First-principles data

[Pd(OH)₂(H₂O)₂](aq), square planar, singlet
functional: B3LYP-D4/C-PCM with 12 explicit outer waters
mean bond length ⟨Pd–OH⟩: 1.998 Å
mean Pd–O(aqua) distance: 2.094 Å
mean number of hydrogen bonds accepted from the solute by outer-shell water molecules: 6
average number of HBs accepted from the outer solvating waters: 4.7